DFT results

r2SCAN+D3(BJ) run on trigonal BrClV in P3m1, #156 (remark: not the ground state; without LO-TO splitting) finished: highest-frequency Γ mode without LO–TO splitting = 270 cm⁻¹